Computed values

crystal & symmetry & case & theory & acceptor CTL w.r.t. VBM [eV] & deepest defect level measured from the nearest band edge [eV] \\
\hline
Mg4CdTe5 & P3m1 & substitutional Ag on the Cd site & r2SCAN+rVV10, against HSE06's band edges & 0.91 & 0.91 \\
Cd3BeSe4 & P-43m & Cu on Cd's site & r2SCAN+rVV10, against HSE06's band edges & 1.42 & 0.70 \\